PBEsol predicts that a neutral Cu vacancy (next to 1 Cu and 2 Si) in Y3Cu4Si2 (space group C2/m) (27-atom cell, from the pure elements) has a formation energy of 1.36 eV.
PET-MAD-S 1.6 (machine-learned potential) gives the neutral N vacancy in Zr₂N₂Te (space group P-3m1) (30-atom host supercell, chemical potentials taken from the elemental phases) a formation energy of 3.51 eV.
PBEsol predicts that a neutral Ru vacancy (next to 4 Nb and 4 Ti) in Ti3TaNb2Ru6 (space group P-3m1) (36-atom cell, from the pure elements) has a formation energy of 1.23 eV.
r²SCAN+SOC gives the neutral Au vacancy in Ba₂AuZn₃ (space group Fmmm) (36-atom host supercell, chemical potentials taken from the elemental phases) (remark: doubtful: it includes the strain energy of another functional's geometry) a formation energy of 1.77 eV.
PBEsol gives a neutral Zr vacancy (next to 4 Co and 3 Si) in Zr2CoSi (space group Pmc21) (32-atom cell, from the pure elements) a formation energy of 4.16 eV.
PET-OMat-S (machine-learned potential) gives the neutral Se vacancy (4-fold site) in Cr₃Se₄ (space group P-1) (supercell of 28 atoms, under chromium-rich conditions) (remark: doubtful) a formation energy of 1.70 eV.
PET-MAD-S 1.6 (machine-learned potential) predicts that a neutral Ir-on-La antisite in La2Ir4GaAs3 (space group P-4m2) (30-atom cell, from the pure elements) has a formation energy of 5.29 eV.
r2SCAN predicts that the neutral Pb vacancy (site 1 of 2) in MgPb₃S₄ (space group R-3m) (32-atom host supercell, chemical potentials taken from the elemental phases) has a formation energy of 2.53 eV.
PBEsol gives the neutral Ti vacancy (site 3 of 4) in Ti₈CN₃ (space group P-4m2) (24-atom host supercell, chemical potentials taken from the elemental phases) a formation energy of 4.87 eV.
PBEsol gives a neutral B interstitial in YRhAu2 (space group P4/mmm) (32-atom cell, from the pure elements) a formation energy of 1.07 eV.
PBEsol gives the neutral Sn vacancy in UPdSn (space group P6₃/mmc) (36-atom host supercell, chemical potentials taken from the elemental phases) a formation energy of 2.47 eV.
r²SCAN+D3(BJ) predicts that a neutral S antisite on the Sn site (next to 3 S and 3 Se) in ordered Sn₀.₅Ge₀.₅S₀.₇₅Se₁.₂₅ (space group P3m1) (36-atom host supercell, chemical potentials taken from the elemental phases) has a formation energy of 2.55 eV.
HSE06 gives the neutral Si vacancy in MgLaNi₂Si₂ (space group P-3m1) (24-atom host supercell, chemical potentials taken from the elemental phases) (remark: doubtful: it includes the strain energy of another functional's geometry) a formation energy of 1.89 eV.
r²SCAN+SOC gives a neutral Au vacancy (6-fold site) in SrAu3Sn3 (space group Pmmn) (28-atom cell, from the pure elements) (remark: doubtful: it includes the strain energy of another functional's geometry) a formation energy of 0.67 eV.
r²SCAN+SOC gives a neutral Sb vacancy (site 1 of 4) in In4GaPSb4 (space group Cm) (30-atom cell, from the pure elements) (remark: doubtful: it includes the strain energy of another functional's geometry) a formation energy of 2.60 eV.
PET-OMat-S+D3(BJ) (machine-learned potential) predicts that a neutral Se-on-Sn antisite (site 2 of 4) in Sn4GeS4Se6 (space group P3m1) (45-atom cell, from the pure elements) has a formation energy of 1.49 eV.
vdW-DF-cx gives a neutral N interstitial in Ca2Pt3Zn (space group R-3m) (24-atom cell, from the pure elements) (remark: doubtful: it includes the strain energy of another functional's geometry) a formation energy of 1.20 eV.
SOGGA gives neutral interstitial H in ZrSb (space group Cmcm) (supercell of 36 atoms, under antimony-rich conditions) (remark: doubtful: it includes the strain energy of another functional's geometry) a formation energy of -1.19 eV.
r2SCAN predicts that the neutral Sc vacancy (12-fold site) in Sc₂Pd₂Ge₃ (space group P2₁/m) (28-atom host supercell, chemical potentials taken from the elemental phases) has a formation energy of 3.12 eV.
PET-OMat-S (machine-learned potential) gives a neutral Zr antisite on the Al site in Zr₆Al₂P (space group P31m) (54-atom host supercell, chemical potentials taken from the elemental phases) a formation energy of 1.46 eV.
PBEsol predicts that a neutral Sn vacancy (next to 2 Sn) in Sr3AuSn3 (space group P-1) (28-atom cell, from the pure elements) has a formation energy of 1.85 eV.
SevenNet-0 (machine-learned potential) gives neutral interstitial O in Rh₅GaS₈ (space group I-4m2) (28-atom host supercell, chemical potentials taken from the elemental phases) a formation energy of -1.03 eV.
rMS-RPBEl predicts that neutral interstitial N in Ba₄SrIn₆ (space group P-6m2) (33-atom host supercell, chemical potentials taken from the elemental phases) (remark: doubtful: it includes the strain energy of another functional's geometry) has a formation energy of -0.20 eV.
r2SCAN gives neutral interstitial H in Ba₂LaTi₂O₇ (space group I4/mmm) (24-atom host supercell, chemical potentials taken from the elemental phases) a formation energy of -0.17 eV.